{"compound": "theta-alumina", "system": "(v_O–v_O) defect complex, charge +1, spin 1/2, on the O site with 3 Al at a mean 1.83 Å and the O site with 3 Al at a mean 1.79 Å, about C1 symmetry, nucleus: Al with 2 O at 1.78 to 1.81 Å, with the most spin", "method": "DD-PBE0 on HSE06 geometries", "remark": "this charge is never the stable one; the sign means little, as η is near 1", "quadrupole coupling eQVzz/h of ²⁷Al [MHz]": 16.3}
{"compound": "aluminum nitride", "system": "(Sc_Al–Y_Al) defect complex, charge -1, spin 1/2, about C1 symmetry, nucleus: Al with 4 N at 1.83 to 1.91 Å, 3.13 Å from the atom with the most spin", "method": "r2SCAN on HSE06 geometries", "quadrupole coupling eQVzz/h of ²⁷Al [MHz]": 3.65, "net spin on the atom (in its Voronoi cell) [electrons]": 0.007}